Q: What does optB86b-vdW give for rutile-type NiF$_2$ (biaxial ε$_∥$ = +1.6%, (001) plane)?
A: The highest spin magnetic moment among all atomic sites is 1.600 μB.
Experimentally, unstrained NiF2 (tetragonal, P42/mnm) has an ordered moment of 2 μB (for Ni, 23 K).

Task: estimate the PET-OMat-S (machine-learned potential) result for TiNiPr$_2$O$_6$ in Fm-3m (remark: without LO-TO splitting).
Answer: highest Γ-point phonon frequency 804 cm-1

Q: What does rev-vdW-DF2 give for a sheet of ZrSnS4 (+2.4% uniaxial strain in its plane, at right angles to a shortest lattice vector, other dimensions held) (remark: without LO-TO splitting)?
A: The highest Γ-point phonon frequency is 332 cm-1.

Q: What does GGA-PBEsol give for Ta$_2$O$_5$ in Pmmn (remark: doubtful)?
A: The average nearest-neighbor distance ⟨d$_{NN}$⟩ is 1.930 Å.

Task: estimate the r²SCAN+rVV10 result for HfZr3Se8 in R-3m.
Answer: theoretical bandgap energy 0.0 eV

Q: What does rev-vdW-DF2 give for SbBN$_2$ in P-3m1 (uniaxial strain ∥ [0001]: +4.5%, transverse dimensions constant)?
A: The CBM effective mass is 0.52 m_e.

Q: What does SevenNet-l3i5 (machine-learned potential) give for ordered Ga$_{0.25}$Sc$_{0.75}$N in P-43m?
A: The K$_0$ is 148 GPa.

Q: What does GGA-PBE give for Ni$_3$Pt$_3$Fe$_2$ in Pmm2 (biaxial ε$_∥$ = +2.4%, (001) plane)?
A: The magnetic moment is 1.2 Bohr magnetons per atom.